Computed values

HSE06 run on C22H16N2O12 (space group P-1) finished: calculated lowest direct bandgap = 4.30 eV, calculated Eg^SOC = 4.25 eV
HSE06 run on RbSiS3 (space group P-1) finished: calculated lowest direct bandgap = 3.59 eV, calculated Eg^SOC = 3.27 eV
HSE06 run on C11H11NO2 (space group P21) finished: calculated lowest direct bandgap = 4.86 eV, calculated Eg^SOC = 4.80 eV
HSE06 run on Sr5MnN5 (space group C2/m) finished: calculated lowest direct bandgap = 0.54 eV
HSE06 run on Na2CdPtO4 (space group P2/m) finished: calculated lowest direct bandgap = 2.80 eV, calculated Eg^SOC = 2.32 eV, calculated lowest direct energy gap with spin–orbit effects = 2.81 eV
HSE06 run on LiAgS4O14 (space group P-1) finished: calculated lowest direct bandgap = 2.34 eV, calculated Eg^SOC = 2.33 eV
GW (G0W0@r2SCAN) run on ordered Ga0.2Al0.8Sb (space group Imm2) finished: calculated lowest direct bandgap = 2.01 eV, quasiparticle renormalization factor Z at the VBM = 0.78, quasiparticle weight at the conduction band minimum = 0.78, calculated Eg^SOC = 1.57 eV, calculated lowest direct energy gap with spin–orbit effects = 1.80 eV; vs lab value: Ga0.2Al0.8Sb (alloy, F-43m): band gap = 1.49 eV (300 K, cast ingot, p-type 8.6e17 to 2.8e18 cm-3, optical)
HSE06 run on CoGeTe3 (space group R-3) finished: calculated lowest direct bandgap = 1.27 eV, calculated Eg^SOC = 0.47 eV, calculated lowest direct energy gap with spin–orbit effects = 1.18 eV
HSE06 run on Ba3MgU2O9 (space group P-3m1) finished: calculated lowest direct bandgap = 3.81 eV
HSE06 run on BaLa2MnS5 (space group I4/mcm) finished: calculated lowest direct bandgap = 2.33 eV
HSE06 run on GdCu2ScO4 (space group P-3m1) finished: calculated lowest direct bandgap = 3.78 eV
HSE06 run on Cs2ReBr6 (space group Fm-3m) finished: calculated lowest direct bandgap = 2.87 eV
HSE06 run on RbTlGa2I4 (space group P2/m) finished: calculated lowest direct bandgap = 2.56 eV, calculated Eg^SOC = 2.26 eV, calculated lowest direct energy gap with spin–orbit effects = 2.29 eV
HSE06 run on MgThUO6 (space group P-31c) finished: calculated lowest direct bandgap = 3.74 eV, calculated Eg^SOC = 3.51 eV, calculated lowest direct energy gap with spin–orbit effects = 3.51 eV
HSE06 run on Ca4RuN4 (space group P-1) finished: calculated lowest direct bandgap = 1.17 eV, calculated Eg^SOC = 0.87 eV, calculated lowest direct energy gap with spin–orbit effects = 1.17 eV
HSE06 run on HNO3 (space group P21/c) finished: calculated lowest direct bandgap = 5.97 eV, calculated Eg^SOC = 5.95 eV
HSE06 run on CaLaFeO4 (space group C2221) finished: calculated lowest direct bandgap = 3.53 eV
HSE06 run on Rb3Mn2Br5Cl2 (space group I4/mmm) finished: calculated lowest direct bandgap = 4.80 eV
HSE06 run on Cs2LiCr(CN)6 (space group P21/c) finished: calculated lowest direct bandgap = 4.78 eV
r2SCAN+U+rVV10 run on MnGa2I4Br4 (space group C2/m) finished: calculated lowest direct bandgap = 2.75 eV, calculated Eg^SOC = 2.55 eV
HSE06 run on Cs3Na(O2)4 (space group I-42m) finished: calculated lowest direct bandgap = 2.55 eV
HSE06 run on K2Pa2S5 (space group Cmce) finished: calculated lowest direct bandgap = 0.77 eV
HSE06 run on CsKSe (space group Pnma) finished: calculated lowest direct bandgap = 3.19 eV, calculated Eg^SOC = 3.12 eV
r2SCAN run on TbDy2YN4 (space group P2/m) (remark: 4f levels left out) finished: calculated lowest direct bandgap = 0.40 eV